[DFT-r2SCAN] In4Ga2PAs5 (Pmm2): a = 4.177 angstrom, lattice parameter b = 4.185 angstrom, length of lattice vector c = 17.87 angstrom
[DFT-r2SCAN] L10 CoPt (P4/mmm), Sb substituting for Co, 1 in 16 (remark: doubtful: the cells may be in different spin or electronic states, so their differences needn't come from the stated change): ΔE_sub = 0.1 eV
[SOGGA] ordered ZrTiGe0.5Si0.5 (No. 99), substitutional Ga on the Si site (Ga_{Si}), site fraction 1/4: ΔE_sub = 1.1 eV
[MACE-MPA-0+D3(BJ) (machine-learned potential)] Lu4Sc2IrO12 (No. 1): compression modulus = 159 GPa
[DFT-r2SCAN] Sn2AsTe (No. 166), substitutional I on the Te site (I_{Te}), site fraction 1/7: a = 4.252 angstrom, length of lattice vector c = 21.45 angstrom, mean distance between the dopant and its 6 nearest neighbours = 3.294 angstrom, change in cell volume per atom = 1.674 %
[MS0] Ca2NiSn2 (No. 12), neutral Ni-on-Sn antisite (Ni_{Sn}) (9-fold site), 30-atom host supercell: DOS within ~0.4 eV of E_F = 0.540 states/eV per atom
[DFT-r2SCAN] PdSi3P2 (No. 1): V/N = 17 A^3/atom
[HISS] KInS(001) slab (No. 63), 9.0-Å-thick slab: valence band maximum below the vacuum level = 4.1 eV
[PET-OMat-S (machine-learned potential)] KYRuH6 (No. 216), substitutional Sr on the K site (Sr_{K}), site fraction 1/8: ΔE_sub = -1.7 eV
[DFT-r2SCAN] Cd2ZnS2Te(010) slab (No. 44), 8.4-Å-thick slab: electron affinity (EA) = 4.0 eV
[mBEEF] CuSn2GaO4 (C2/m), (100) surface, 5.6 Å film (remark: doubtful: it includes the strain energy of another functional's geometry): surface energy per unit area = 0.2 J/m2
[DD-r2SCANH] Li3HTeO4 (No. 11), neutral Li-on-Te antisite (Li_{Te}), 36-atom host supercell (remark: doubtful): calculated largest energy gap near the Fermi level = 4.009 eV
[vdW-DF] cubic Laves phase ScIr2: DOS within ~0.4 eV of E_F = 0.775 states/eV per atom
[DFT-r2SCAN] Zn2Cr3GaSe8 (R-3m), neutral Ga interstitial, 28-atom cell (remark: not the ground state; doubtful: the moment doesn't fit the electron count, so bands are partly filled on this k-mesh): net μ_spin per cell = 18.7 μ_B, highest spin magnetic moment among all atomic sites = 3.166 μ_B
[DFT-PBEsol] Nb5B2As (No. 69), neutral Nb vacancy defect (Vac_{Nb}) (3-fold site), 32-atom host supercell: DOS within ~0.4 eV of E_F = 0.412 states/eV per atom
[MS-B86bl] Pd2S3 (No. 59), ultrathin sheet, number of layers: 2: electron affinity (EA) = 4.3 eV